DFT results

SnGe4O9 [C2] by r²SCAN => net magnetic moment μ 0.00 μ_B/atom
Na2PoO4 [Pbcn, #60] by r²SCAN => net magnetic moment μ 0.00 μ_B/atom
VW4 [I4/mmm, #139] by r²SCAN => net magnetic moment μ 0.00 μ_B/atom
Cr23C6-type Fe23B6 [Fm-3m, #225] by r²SCAN => net magnetic moment μ 1.97 μ_B/atom